Computed values

Ta3Se3S [Cm, #8]
functional: DFT (PBE)
remark: doubtful: the cell and its end members may not have kept one structure
energy relative to the composition-weighted average of Ta3S4 and Ta3Se4 in their C2/m forms: 24.49 meV per atom